| Formula | Symmetry | System | Theory | Remark | Result |
|---|---|---|---|---|---|
| BaCoRhGe2 | I-4m2 | (100) surface, 4.1 Å film | r²SCAN | - | surface energy 1.24 J/m2 |
| Sr-åkermanite (Sr2MgSi2O7) | P-421m | - | GGA-PBEsol | doubtful | hole mass (harmonic mean over directions) 3.483 m_e |
| MgAu5As | P4/mmm | neutral magnesium vacancy, 28-atom cell | GGA-PBEsol | - | density of states within about 0.4 eV of the Fermi level 0.374 states/eV per atom |
| Hf2NbMn8Al | P3m1 | neutral antisite aluminum on the manganese sublattice (next to 6 Mn), 36-atom cell | r²SCAN | doubtful | density of states within about 0.4 eV of the Fermi level 0.879 states/eV per atom; spin polarisation near the Fermi level -8.95 %; net spin moment of the cell 0.674 μB; largest spin moment on one atom 2.608 μB |
| MgBi2F12 | P-1 | - | GW (G0W0@r2SCAN) | - | computed gap between filled and empty levels 6.139 eV |
| Hf2B3 | Cmcm | (100)-oriented surface, 6.9 Å film | optPBE-vdW | - | density of states within about 0.2 eV of the Fermi level 0.541 states/eV per atom |
| stannite Cu2HgSiTe4 | I-42m | - | r2SCAN+rVV10 | - | computed widest gap near the Fermi level 0.301 eV; computed gap between filled and empty levels 0.301 eV |
| Zr3Cr2N5 | C2/m | neutral zirconium vacancy (site 2 of 2), 30-atom cell, from the pure elements | HSE | doubtful: it includes the strain energy of another functional's geometry | formation energy 2.01 eV |
| Hf2TiS2Se4 | P3m1 | neutral antisite sulfur on the selenium sublattice (site 1 of 4), 36-atom cell | TASK | - | computed widest gap near the Fermi level 0.434 eV; computed gap between filled and empty levels 0.434 eV |
| MnPdP | P4/nmm | (100)-oriented surface, 9.1 Å film | HSE12s | - | work function 4.33 eV |
| YNi4Zn8 | C2/m | neutral interstitial carbon atom, 26-atom cell, from the pure elements | MACE-MPA-0 (machine-learned potential) | - | formation energy 2.06 eV |
| CaIrSn | P-62m | (10-10)-oriented surface, 12.4 Å film | MS0 | - | work function 2.97 eV |